Task: estimate the HSE06-D3(BJ)//r²SCAN+rVV10 result for the ligand transfer F* + Ga(CH3)3 → CH3* + GaF(CH3)2, which hands CH3 to a top Si atom (originally bonded to 3 O and 1 F) on α-cristobalite SiO2(101) at a surface fluorine density of 4.9 nm⁻² (1.63 nm² cell) (remark: not checked against measurements).
Answer: adsorption energy before reaction (negative if bound) -0.42 eV, reaction energy ΔE = E(separated products) − E(separated reactants) -0.01 eV, final-state energy before desorption, relative to the separated reactants -0.34 eV and E_des of the gaseous product 0.33 eV

Q: What does HSE06-D3(BJ)//r²SCAN+rVV10 give for the ligand transfer F* + TiCl4 → Cl* + TiFCl3, which hands Cl to a top Sn atom (originally bonded to 6 F) on SnF4(001) surface (1.65 nm² cell) (remark: not checked against measurements)?
A: The adsorption energy before reaction (negative if bound) is -0.40 eV, the reaction energy ΔE = E(separated products) − E(separated reactants) is -0.57 eV, the final-state energy before desorption, relative to the separated reactants is -1.08 eV and the E_des of the gaseous product is 0.51 eV.

Q: What does r²SCAN+rVV10 give for the reaction Ga(CH3)3(g) → Ga(CH3)2* + CH3* (dissociative adsorption) at two bonded surface atoms (bare Si and bare Si) on otherwise H-terminated Si(110) (1.25 nm² cell) (remark: not checked against measurements)?
A: The adsorption energy before reaction (negative if bound) is -0.73 eV and the E(product) − E(separated reactants) is -2.88 eV.

Q: What does RPBE//r²SCAN+rVV10 give for the etch step *HfF2 + *O + HF(g) → *HfF2-F + *O-H (HF splitting its H-F bond; once the site has reacted with 2 HF) on clean (-111) facet of m-HfO2 (1.31 nm² cell) (remark: not checked against measurements)?
A: The adsorption energy before reaction (negative if bound) is -0.75 eV.

Task: estimate the HSE06-D3(BJ)//r²SCAN+rVV10 with a ωB97M-V cluster correction result for the reaction Ge2H6(g) → Ge2H5* + H* (dissociative adsorption) at the two atoms of one dimer (bare Ge and bare Ge) on 2×1-reconstructed Ge(001), otherwise H-terminated (2.56 nm² cell) (remark: not checked against measurements).
Answer: adsorption energy before reaction (negative if bound) -0.67 eV and E(product) − E(separated reactants) -2.17 eV

Task: estimate the rev-vdW-DF2//r²SCAN+rVV10 result for the reaction In(CH3)3(g) → In(CH3)2* + CH3* (dissociative adsorption; In(CH3)2 goes to the N atom and CH3 to the Ga atom) at two bonded surface atoms (bare Ga and bare N) on GaN(10-10) clean surface (1.32 nm² cell) (remark: not checked against measurements).
Answer: adsorption energy before reaction (negative if bound) -1.48 eV and E(product) − E(separated reactants) -2.36 eV

Q: What does RPBE//r²SCAN+rVV10 give for the etch step SF6(g) → 3 F (each on 1 Ir) + SF3 (near the surface, with no covalent bond to it), where the SF3 is held as a cation (SF6 breaking its S-F bond) on (111)-oriented iridium with a clean surface (1.02 nm² cell) (remark: not checked against measurements)?
A: The adsorption energy before reaction (negative if bound) is 0.19 eV and the energy of the product relative to the separated reactants is -0.61 eV.

Q: What does HSE06-D3(BJ)//r²SCAN+rVV10 give for the ligand transfer F* + In(CH3)3 → CH3* + InF(CH3)2, which hands CH3 to a top Zn atom (originally bonded to 4 F and 1 O) on fluorinated (10-10)-oriented wurtzite ZnO, fluorine areal density 11.9×10¹⁴ cm⁻² (1.34 nm² cell) (remark: not checked against measurements; the surface is metastable, as it has a lower form)?
A: The adsorption energy before reaction (negative if bound) is -0.87 eV, the reaction energy ΔE = E(separated products) − E(separated reactants) is 0.32 eV, the final-state energy before desorption, relative to the separated reactants is -1.22 eV, the E_des of the gaseous product is 1.55 eV and the ΔE_rxn (separated reactants → separated products, lowest-energy surface configuration found) is 0.23 eV.